Relaxed structures from a DFT study of Al on Zn's site next to a vacancy of Zn in ZnS (F-43m)

They can include metastable forms, forms that only their symmetry keeps from distorting, and reference structures, such as a clean host or a free molecule. Many lattices were held, and may come from another functional. Learned potentials proposed many of the starting structures, and made any amorphous part.

A supercell with the defect (1 Al, 108 S and 106 Zn atoms, charge -1), relaxed in r2SCAN:
215
Lattice="0 16.1704 0 -16.1704 0 0 0 0 16.1704" pbc="T T T"
Zn -16.148 0.009 0
Zn -13.443 2.702 0
Zn -0.003 5.38 0.001
Zn -8.092 8.053 0
Zn -2.702 8.074 0.004
Zn -10.77 10.783 0.001
Zn -5.399 10.757 0
Zn 0 10.78 0.001
Zn -13.464 13.483 0.004
Zn -2.678 13.457 0.032
Zn -10.739 0.074 0.065
Zn -5.463 5.35 0.066
S -4.085 1.309 1.311
S -14.814 1.351 1.347
S -9.379 1.41 1.279
S -12.115 4.046 1.346
S -6.799 3.99 1.281
S -1.364 4.03 1.347
S -14.825 6.733 1.348
S -9.435 6.725 1.346
S -4.044 6.74 1.342
S -12.123 9.435 1.348
S -6.741 9.424 1.348
S -1.347 9.432 1.345
S -14.822 12.128 1.345
S -9.42 12.145 1.347
S -4.044 12.117 1.348
S -12.13 14.825 1.341
S -1.337 14.824 1.347
S -6.699 14.866 1.311
Zn -10.719 2.65 2.625
Zn -8.04 5.329 2.626
Zn -13.452 0.008 2.695
Zn -8.171 0.105 2.653
Zn -16.165 2.695 2.688
Zn -5.495 2.78 2.654
Zn -13.453 5.375 2.679
Zn -2.719 5.391 2.69
Zn -10.765 8.063 2.679
Zn -5.398 8.062 2.696
Zn 0.001 8.078 2.693
Zn -13.468 10.779 2.693
Zn -8.085 10.775 2.688
Zn -2.691 10.765 2.703
Zn -16.155 13.471 2.703
Zn -10.781 13.499 2.689
Zn -5.369 13.48 2.693
Zn -2.7 16.149 2.692
S -6.737 1.347 4.035
S -1.362 1.345 4.027
S -12.12 1.358 4.036
S -14.823 4.042 4.04
S -9.433 4.043 4.026
S -4.046 4.024 4.029
S -12.127 6.737 4.042
S -6.747 6.73 4.037
S -1.352 6.734 4.04
S -14.822 9.433 4.042
S -9.432 9.433 4.04
S -4.047 9.43 4.042
S -12.123 12.133 4.039
S -6.735 12.142 4.028
S -1.348 12.128 4.043
S -14.82 14.828 4.042
S -9.414 14.827 4.029
S -4.046 14.826 4.05
Zn -10.772 0.009 5.365
Zn -5.411 0.021 5.389
Zn -0.003 0.006 5.381
Zn -13.461 2.692 5.378
Zn -8.095 2.705 5.363
Zn -2.708 2.697 5.384
Zn -10.765 5.374 5.368
Zn -5.399 5.382 5.366
Zn 0 5.386 5.386
Zn -13.469 8.079 5.386
Zn -8.082 8.071 5.379
Zn -2.7 8.079 5.389
Zn -16.168 10.777 5.391
Zn -10.777 10.781 5.386
Zn -5.396 10.783 5.382
Zn -13.469 13.48 5.388
Zn -8.087 13.489 5.384
Zn -2.693 13.473 5.395
S -14.824 1.348 6.733
S -9.431 1.349 6.732
S -4.045 1.348 6.74
S -12.125 4.043 6.737
S -6.739 4.041 6.732
S -1.351 4.039 6.735
S -14.823 6.736 6.737
S -9.433 6.734 6.737
S -4.048 6.732 6.732
S -12.126 9.434 6.737
S -6.738 9.434 6.733
S -1.349 9.432 6.737
S -14.822 12.13 6.737
S -9.429 12.132 6.735
S -4.045 12.128 6.737
S -12.122 14.828 6.732
S -6.737 14.825 6.74
S -1.348 14.826 6.737
Zn -13.468 0.005 8.085
Zn -8.09 0.01 8.086
Zn -2.698 0.004 8.086
Zn -10.774 2.696 8.087
Zn -5.4 2.7 8.086
Zn 0.001 2.695 8.083
Zn -13.47 5.387 8.085
Zn -8.087 5.383 8.087
Zn -2.702 5.387 8.084
Zn -10.777 8.079 8.085
Zn -5.396 8.078 8.085
Zn 0 8.082 8.085
Zn -13.472 10.78 8.085
Zn -8.086 10.779 8.083
Zn -2.698 10.778 8.086
Zn -16.169 13.478 8.085
Zn -10.778 13.482 8.084
Zn -5.394 13.478 8.086
S -12.121 1.345 9.438
S -1.348 1.348 9.434
S -6.741 1.351 9.436
S -14.823 4.041 9.432
S -9.429 4.039 9.442
S -4.047 4.044 9.435
S -12.125 6.735 9.435
S -6.735 6.731 9.438
S -1.35 6.736 9.432
S -14.823 9.433 9.433
S -9.431 9.433 9.432
S -4.045 9.435 9.435
S -12.126 12.13 9.432
S -6.738 12.129 9.434
S -1.35 12.13 9.434
S -14.825 14.826 9.435
S -9.434 14.827 9.435
S -4.045 14.825 9.433
Zn -10.76 0.017 10.808
Zn -5.397 0.006 10.784
Zn -0.002 0.004 10.787
Zn -13.465 2.699 10.788
Zn -8.085 2.694 10.813
Zn -2.698 2.7 10.781
Zn -16.168 5.389 10.783
Zn -10.776 5.386 10.803
Zn -5.407 5.369 10.808
Zn -13.471 8.081 10.783
Zn -8.09 8.075 10.788
Zn -2.702 8.079 10.783
Zn -10.779 10.778 10.783
Zn -5.395 10.782 10.787
Zn 0.001 10.779 10.782
Zn -13.47 13.481 10.783
Zn -8.09 13.478 10.781
Zn -2.7 13.48 10.778
S -14.823 1.345 12.129
S -4.048 1.356 12.125
S -12.128 4.035 12.13
S -1.35 4.045 12.13
S -14.821 6.736 12.13
S -9.425 6.737 12.13
S -4.045 6.737 12.129
S -12.126 9.431 12.13
S -6.735 9.432 12.129
S -1.349 9.433 12.129
S -14.823 12.13 12.129
S -9.435 12.13 12.13
S -4.043 12.139 12.139
S -12.127 14.825 12.129
S -6.746 14.828 12.125
S -1.359 14.823 12.139
S -9.422 1.348 12.159
S -6.738 4.031 12.159
Zn -13.453 0.019 13.489
Zn -8.054 0.029 13.53
Zn -2.692 0.035 13.457
Zn -16.158 2.705 13.474
Zn -5.42 2.663 13.531
Zn -10.726 2.761 13.545
Zn -8.152 5.335 13.546
Zn -13.453 5.388 13.481
Zn -2.712 5.383 13.487
Zn -16.168 8.08 13.478
Zn -10.779 8.063 13.481
Zn -5.409 8.062 13.489
Zn -13.47 10.778 13.478
Zn -8.096 10.768 13.474
Zn -2.701 10.773 13.479
Zn -16.163 13.481 13.479
Zn -10.774 13.492 13.486
Zn -5.425 13.472 13.457
S -1.344 1.348 14.825
S -12.119 1.35 14.822
S -14.819 4.043 14.826
S -4.059 4.055 14.829
S -12.124 6.734 14.833
S -6.74 6.729 14.822
S -1.348 6.735 14.823
S -14.824 9.434 14.825
S -9.433 9.429 14.826
S -4.044 9.428 14.82
S -12.125 12.129 14.823
S -6.738 12.124 14.825
S -1.355 12.135 14.822
S -14.818 14.824 14.82
S -9.445 14.838 14.829
S -6.719 1.328 14.895
S -9.373 3.982 14.878
S -4.063 14.843 14.86
Al -5.422 0.032 16.125
Zn -2.709 2.712 16.139
Zn -10.712 5.322 16.114
Zn -8.103 13.489 16.138
Zn -13.464 8.074 16.168
